DFT results

When the reaction AlH2(N(CH3)2)* → AlH(N(CH3)2)* + H* on Al-terminated D023-ZrAl3(110) is calculated with optB88-vdW//rev-vdW-DF2 (remark: the same calculation in rev-vdW-DF2 missed its lab check), the activation barrier from the adsorbed reactant is 0.28 eV and the energy of the transition state relative to the gas-phase reactant is -2.19 eV.
We ran r2SCAN+rVV10//rev-vdW-DF2 on the conversion of adsorbed Ru(acac)2(CO)₂ into adsorbed Ru(acac)2(CO) plus adsorbed CO on Ru(101̄5) covered beforehand with 5.9 Si per nm² (1.69 nm² cell, acac: acetylacetonate) (remark: the same calculation in rev-vdW-DF2 missed its lab check on clean surfaces' barriers) and found that its activation barrier from the adsorbed reactant is 0.00 eV and its energy of the transition state relative to the gas-phase reactant is -2.39 eV.
We ran optB88-vdW//rev-vdW-DF2 on the surface reaction Co(CO)₃(NO)(a) → Co(CO)₃(a) + NO(a) on Si-terminated CoSi₂(111) with I preadsorbed at 5.4 atoms nm⁻² (cell cross-section 1.12 nm^2) (remark: the same calculation in rev-vdW-DF2 missed its lab check on clean surfaces' barriers; only an estimate, as no saddle converged) and found that its activation barrier from the adsorbed reactant is 1.27 eV and its energy of the transition state relative to the gas-phase reactant is 0.82 eV.
When the reaction dmap* → CH3N(CH3)CH2C(CH3)O* + H* on Ni/Si-terminated NiSi(111) precovered with 10.4 O per nm² (1.16 nm² cell, dmap: 1-dimethylamino-2-propoxide) is calculated with optB88-vdW//rev-vdW-DF2 (remark: the same calculation in rev-vdW-DF2 missed its lab check on clean surfaces' barriers; the surface itself rearranges; the layer rearranges into a lower form than its reference; the layer has a lower arrangement that the search missed; counts from the reactant's rearranged layer; the search may have missed a lower arrangement of the layer; may include a further rebuilding of the surface), the activation barrier from the adsorbed reactant is 1.89 eV.
When the reaction Mo(N(CH3)2)4* → Mo(CH3NCH2)(N(CH3)2)3* + H* on Si-terminated tetragonal MoSi2(112) precovered with 19.4 Mo per nm² (cell cross-section 1.65 nm^2) is calculated with optB88-vdW//rev-vdW-DF2 (remark: the same calculation in rev-vdW-DF2 missed its lab check on clean surfaces' barriers), the activation barrier from the adsorbed reactant is 0.35 eV and the energy of the transition state relative to the gas-phase reactant is -4.84 eV.
We ran rev-vdW-DF2 on Ni(CH₃N(CH₂)CH₂CH(CH₃)O)* → Ni* + CH₃N(CH₂)CH₂CH(CH₃)O* on Ni(111) (remark: this method missed its lab check; DFT didn't follow the whole path) and found that its activation barrier from the adsorbed reactant is 0.71 eV.
When the surface dissociation step CH₃NH₂* + * → CH₃NH* + H* on Al/Ru-terminated RuAl(110) is calculated with rev-vdW-DF2 (remark: this method missed its lab check), the activation barrier from the adsorbed reactant is 1.09 eV and the energy of the transition state relative to the gas-phase reactant is -0.15 eV.
When OC(O)CC(O)O(a) → CC(O)O(a) + CO₂(a) on the iridium (100) surface is calculated with RPBE//rev-vdW-DF2, the activation barrier from the adsorbed reactant is 1.05 eV.
We ran RPBE//rev-vdW-DF2 on the decomposition of adsorbed MoP(PF₃) to adsorbed MoP and PF₃ over the Mo/N-terminated (001) surface of β-Mo₂N (remark: an earlier saddle may be higher; further bonds break past the saddle) and found that its activation barrier from the adsorbed reactant is 0.60 eV.
We ran r2SCAN+rVV10//rev-vdW-DF2 on IrCl(CO)₃* → Ir(CO)₃* + Cl* on Si-terminated IrSi(011) (b < a < c) with 7.6 I nm⁻² preadsorbed (cell cross-section 1.57 nm^2) (remark: the same calculation in rev-vdW-DF2 missed its lab check on clean surfaces' barriers; the saddle has no imaginary mode on a rigid slab; the layer rearranges into a higher form than its reference, and a lower one may exist) and found that its activation barrier from the adsorbed reactant is 2.24 eV and its energy of the transition state relative to the gas-phase reactant is 1.54 eV.
We ran rev-vdW-DF2 on hydrogen transfer from adsorbed CH₃NH to the Si-terminated HfSi(210) surface (b < c < a setting) to form adsorbed CH₂NH (remark: this method missed its lab check) and found that its activation barrier from the adsorbed reactant is 0.90 eV.
When AlH₂(N(CH₃)₃)(ads) → AlH(N(CH₃)₃)(ads) + H(ads) on NiAl(100) (Al-terminated) is calculated with optB88-vdW//rev-vdW-DF2 (remark: the same calculation in rev-vdW-DF2 missed its lab check), the activation barrier from the adsorbed reactant is 0.32 eV.